DFT results

Compound & Case & Functional & Remark & Quadrupole coupling C_Q of ¹⁷O [MHz] \\
\hline
low-density amorphous InGaZnO$_4$ (5.24 g/cm³) & O atom (bonded to 2 In, 1 Ga and 1 Zn; 3.82 Å from the defect) at an O vacancy (charge +2; the missing O was bonded to 2 In, 1 Ga and 1 Zn; nearest metals Zn at 1.9 Å, Ga at 2.0 Å, In at 2.3 Å, In at 3.1 Å and In at 3.6 Å) & HSE06 on r²SCAN geometries & such values missed their lab check; a learned potential made the glass; includes a lasting rearrangement of the glass & -3.45 \\